Calculated properties

Within PBEsol on r2SCAN geometries, an Au atom occupying an Ru site in amorphous Ru$_{50}$Ti$_{50}$ (site-averaged) (remark: not checked against measurements; a learned potential made the glass; some hops end in hardly any well; sites were chosen for an easy hop of the host's atom) is found to have a hopping barrier to a neighbouring vacant Ru site of 0.42 eV.
Within r2SCAN, Nb on Ru's site in amorphous Ru72B28 (mean over sites) (remark: not checked against measurements; a learned potential made the glass; only 2 sites gave a value; sites were chosen for an easy hop of the host's atom) is found to have a hopping barrier to a neighbouring vacant Ru site of 0.66 eV.